First-principles data

r2SCAN+rVV10 gives a free-standing (111) film of 5 cation layers cut from polar orthorhombic (Pca21) ZrO2 (polar axis c, 1×2 cell, with 1 × (OH⁻ added on the positive face and H⁺ added on the negative face) per 92 Å² cell) (remark: not checked against measurements) a mean length of the bonds from OH to its 2 coordinating metal ions at the positive polar termination of 2.28 Å and an average Bader charge q<sub>B</sub> of OH bridging 2 cations on the positively polarised face of -0.70 e.
r2SCAN+rVV10 gives an m-Hf<sub>0.5</sub>Zr<sub>0.5</sub>O<sub>2</sub> (-111) slab in vacuum (P21/c, 5 cation layers) (cations ordered in alternating Hf and Zr planes, 4 H<sub>2</sub>O per surface, in-plane cell area 44 Å²) (remark: not checked against measurements; some molecules are loosely bound and turn easily; sensitive to the arrangement of H) an average bond length of 2-fold cation-coordinated OH at the termination with the higher vacuum level of 2.18 Å, an atoms-in-molecules (AIM) charge averaged over OH species bonded to 2 cations on the face with the higher-lying vacuum level of -0.69 e, a mean Bader charge of H2O bound to no cations (at the face with the higher vacuum level) of -0.01 e, an average bond length of 1-fold cation-coordinated H<sub>2</sub>O at the termination with the higher vacuum level of 2.33 Å and an average Bader charge of H<sub>2</sub>O bonded to 1 cation on the surface with the higher vacuum level of 0.01 e.